Computed values

According to RPBE ΔSCF on r2SCAN+rVV10 geometries, a surface Co atom (bonded to 9 Co, and to O of the adsorbate; 0.1 Å above the adsorbate-free surface's top heavy atom; one of 2 alike) beside intact adsorbed acetone on clean (0001) surface of cobalt (surface coverage 1.19 nm⁻²) (remark: its calibration, in a metal, may not carry over; about the mean of a spin-split line) has a Co 2p3/2 binding energy (referenced to the Fermi level, calibrated to one measured line) of 778.15 eV.
At the r²SCAN level, nickel at an interstitial site (Niᵢ) in alpha-aluminium oxide (space group R3̄c) (spin state with total moment 0 μB for defect charge 0 and 1 μB for defect charge -1) (remark: one charge is never the lowest (negative U); such energies were too low in their lab check) shows a vertical photoionization energy for electron emission from charge state -1 of 1.71 eV and a vertical transition energy for radiative hole capture, initial charge state -1 of 5.44 eV.
At the HISS level, one F atom replacing one O atom in amorphous In-Ga-Zn oxide (In:Ga:Zn atomic ratio 2:1:2) (site-averaged value) (remark: a learned potential made the glass; not checked against measurements; some of the neutral vacancies are shallow in r2SCAN, and may ionise in a larger cell) shows a Fermi level, counted upwards from the conduction band minimum, at which the ion takes two electrons and parts into a neutral O vacancy and a distant ion (charge +1) of 0.50 eV.
At the LAK on r2SCAN geometries level, an O atom (bonded to 3 Ga and 1 Zn; to 2 Ga and 2 Zn without the defect; 3.92 Å from the defect) at an O vacancy holding two H (charge +2; as one H on metal and a hydroxyl; the missing O was bonded to 2 Ga and 1 Zn; nearest metals Ga at 1.5 Å, Zn at 2.4 Å, Ga at 2.5 Å, Zn at 3.1 Å and Zn at 3.3 Å) in amorphous gallium zinc oxide with an atomic Ga:Zn ratio of 1:1 (remark: such values missed their lab check; a learned potential made the glass) shows a ¹⁷O C_Q of 2.64 MHz.
According to r2SCAN+rVV10//rev-vdW-DF2, the reaction Pt(MeCp)(CH3)3(g) + 9 (CH3)2NNH2(g) → Pt(s) + 9 CH3NCH2(g) + 9 HCN(g) + 17 H2(g) (remark: this method missed its lab check, putting depositions too far uphill) has a ΔE_elec of reaction of 19.13 eV, a Gibbs free energy of reaction at 200 °C and 1 bar partial pressure of each gas of -2.45 eV, a Gibbs free energy of reaction at 300 °C and 1 bar partial pressure of each gas of -5.97 eV and a Gibbs free energy of reaction at 400 °C and 1 bar partial pressure of each gas of -9.54 eV.
At the r²SCAN level, Si-site Mn at the coherently matched interface of TiSi₂(001) (C54 structure) with SiO₂(0001) (α-quartz, O termination) (solute on the Si sublattice 1.5 Å from the interface plane, one solute atom per 0.59 nm² of interface, 1:1 surface-cell coincidence, in-plane rotation of 0.1°, in-plane strains of -2.9% and -3.4% in SiO₂, a the shortest and c the longest lattice vector) (remark: not checked against measurements; an idealized interface, with no sites tried inside the SiO2) shows a ΔE_seg from a substitutional site in bulk TiSi₂ (negative = attractive) of -0.65 eV.
According to HISS, an O vacancy holding one H in amorphous In-Si oxide (In:Si = 14:1) (sample size 9 (sites that can act as electron traps), Fermi level at E_C) (remark: a learned potential made the glass; not checked against measurements) has a sites stable in the +1 charge state, as a share of all sites of 100 %.
According to dielectric-dependent r2SCAN hybrid on r2SCAN geometries, V dopant replacing Si at the Frank partial bounding an intrinsic stacking fault in cubic silicon (space group Fd3̄m) (Burgers vector 1/3⟨111⟩, line along ⟨110⟩, fault plane (111), core structure: 5/7 ring, with every atom fourfold, one defect per 15.4 Å of line) (remark: the same calculation in r2SCAN missed its lab check) has a dislocation binding energy with the Fermi level at the middle of the band gap, positive if attractive, defect charge -1 in the bulk and 0 at the dislocation core of 1.92 eV.